Task: estimate the harmonic transition-state theory on optB88-vdW//rev-vdW-DF2 result for splitting of Ru(CO)$_{5}$* into Ru(CO)$_{4}$* and CO* on the (0001) face of ruthenium with preadsorbed hydrogen at 10.1 × 10¹⁴ cm⁻² (cell cross-section 1.59 nm^2) (remark: the same calculation in rev-vdW-DF2 missed its lab check on clean surfaces' barriers; the search may have missed a lower arrangement of the layer; may be too fast, as any rise to the separated fragments isn't counted).
Answer: log10 of the reactive sticking coefficient at 300 °C, neglecting site blocking by the layer 0.0

Task: estimate the harmonic transition-state theory on rev-vdW-DF2 result for (CH3)2NNH2* → CH3N(CH2)NH2* + H* on Rh(111) with 2.5 nm⁻² of preadsorbed N,N'-dimethylacetamidinate (1.57 nm² cell, Me-amd: N,N'-dimethylacetamidinate) (remark: this method missed its lab check on clean surfaces' barriers; any barrier to entering the layer is left out; may be too fast, as any rise to the separated fragments isn't counted).
Answer: log10 of the reactive sticking coefficient at 300 °C, neglecting site blocking by the layer -1.4

Task: estimate the harmonic transition-state theory on r²SCAN+rVV10//rev-vdW-DF2 result for the loss of one Br atom from adsorbed MoBr$_{4}$ to the Mo(110) surface, leaving MoBr$_{3}$* and Br*, at an oxygen precoverage of 10.7 atoms per nm² (cell cross-section 1.12 nm^2) (remark: the same calculation in rev-vdW-DF2 missed its lab check on clean surfaces' barriers; the layer has a lower arrangement that the search missed; the layer rearranges into a higher form than its reference, and a lower one may exist; may be too fast, as any rise to the separated fragments isn't counted).
Answer: log10 of the reactive sticking coefficient at 300 °C, neglecting site blocking by the layer 0.0